{"compound": "superlattice built from repeated rutile TiO2/SnO2 (100) bilayers", "system": "5 cation planes alternating with 1, zero external stress, symmetry P2/m, a, b, c directions of undistorted rutile", "method": "LDA", "remark": "the same calculation in PBEsol on the r2SCAN+rVV10 structure missed its lab check; the rutile cell can't hold a distortion that may lower it", "optical permittivity along a": 6.60, "optical permittivity along b": 6.80, "optical permittivity along c": 8.04}